Calculated properties

Q: What does r2SCAN give for La5Fe2Ag (I4/mcm)?
A: The energy of formation is 0.06 eV/atom.

Q: What does r2SCAN give for Sc5PTe4 (R-3m)?
A: The energy of formation is -1.38 eV/atom.

Q: What does r2SCAN give for MgRuO4 (P2/c)?
A: The energy of formation is -1.60 eV/atom.

Q: What does r2SCAN+U give for Ba4CaCu2Cr4F28 (C2)?
A: The energy of formation is -3.27 eV/atom.

Task: estimate the r2SCAN+rVV10 result for NaAm3I8 (R-3m).
Answer: energy of formation -1.55 eV/atom

Task: estimate the r2SCAN result for breathing pyrochlore LiGaCr4S8.
Answer: energy of formation -1.11 eV/atom

Task: estimate the r2SCAN+rVV10 result for P4S3I2 (tetraphosphorus trisulfide diiodide) (I-42d).
Answer: energy of formation -0.15 eV/atom

Q: What does r2SCAN+rVV10 give for C17H12FN3OS2 (P-1)?
A: The energy of formation is -0.07 eV/atom.

Task: estimate the r2SCAN+rVV10 result for Ag2PoI4 (I4/m).
Answer: energy of formation -0.23 eV/atom

Q: What does r2SCAN+rVV10 give for Cs5ScO4 (Pmmn)?
A: The energy of formation is -1.90 eV/atom.

Task: estimate the r2SCAN+rVV10 result for Cs2NaPbBr5 (Cmc21).
Answer: energy of formation -1.65 eV/atom

Q: What does r2SCAN+rVV10 give for Pb2TeSe (R-3m)?
A: The energy of formation is -0.57 eV/atom.

Task: estimate the r2SCAN result for zinc silicate-V (Imma).
Answer: energy of formation -2.18 eV/atom
In experiments on Zn2SiO4 (R-3), the formation enthalpy is -1636.7 kJ/mol (298 K).

Task: estimate the r2SCAN result for LaNiCu2 (P-1).
Answer: energy of formation -0.19 eV/atom

Task: estimate the r2SCAN result for Tb11Ni4In9 (Cmmm).
Answer: energy of formation -0.63 eV/atom

Task: estimate the r2SCAN result for SrPd7Sb2P2 (C2/m).
Answer: energy of formation -0.55 eV/atom